DFT results

[DFT (r2SCAN)] InGaAsSb [P2_1/m] (remark: without LO-TO splitting): top zone-centre optical mode = 217 1/cm
[MS1] NaAlSnSe4 [I-4]: cell volume per atom = 30 Å³/atom